Calculated properties

Formula  Symmetry  System  Theory  Remark  Maximum zone-center phonon frequency (no LO-TO splitting) [cm^-1]
FeCo2Ga3 intermetallic  P4/mmm, No. 123  -  PBEsol  without LO-TO splitting  282
C20H12As4S4  C2/c, No. 15  -  rVV10  without LO-TO splitting  3158
In2GeS5  P1, No. 1  -  PET-MAD-S 1.6 (machine-learned potential)  without LO-TO splitting  422
RbNCO  R3m, No. 160  -  vdW-DF2  without LO-TO splitting  2151
ordered Zn0.5Cd0.5S0.75Se0.25  Pmm2, No. 25  -  MACE-MPA-0 (machine-learned potential)  without LO-TO splitting  281
Pb3Sn2Se2Te3  C2/m  -  PBEsol  without LO-TO splitting  124
indium aluminum antimonide (In6AlSb7)  R3, No. 146  -  LDA  without LO-TO splitting  298
C3NH5Br  -  sheet  HSE06  without LO-TO splitting  3219